Simulation summary

Crystal, Case, Theory, Remark, Highest filled level relative to the wurtzite phase's (aligned at the anions) [eV], Lowest empty level relative to the wurtzite phase's (aligned at the anions) [eV]
zinc blende GaN co-doped with 2.08% Li and 4.17% Hf on the cation sites, "stress-free, one quasi-random Ga45Hf2LiN48 cell", HSE06 on r2SCAN+rVV10 geometries, not checked against measurements, -0.04, -0.20